Computed values

formula, symmetry, system, theory, calculated energy gap [eV], observed
TaMo3N4, P-3m1, "(10-10) surface, 12.3 Å film", WC, 0.00, -
Mn2Cu3, C2/m, -, GGA-PBE, 0.00, -
Zn6Se3TeS2, P2, -, HSEsol, 1.45, -
ZrPtS2Te2, Pm, "sheet, 1 layer", GGA-PBE, 0.00, -
InGaAlAs3, Imm2, "(100) surface plane, 6.2 Å thick layer", GGA-PBE, 0.30, -
cubic cadmium monosulfide, F-43m, "(110) surface plane, 6.2 Å thick layer", PBE0@PBE, 3.43, "bulk CdS (sphalerite, F-43m): band gap 2.42 eV (298 K)"
ScTaO4 (scandium orthotantalate), Cmmm, -, DFT-LDA, 2.51, -
Ga2AlSbAs2, I-4m2, "(100) surface, 8.2 Å film", GGA-PBEsol, 0.66, -